Calculated properties

HF on β-Si$_3$N$_4$(0001) with 6.0 Si-H and 6.0 NH per nm² (molecular adsorption, coverage 0.67 nm⁻²) was studied in rev-vdW-DF2//r2SCAN+rVV10 (remark: not checked against measurements), where its adsorption energy (negative if bound) equals -0.43 eV.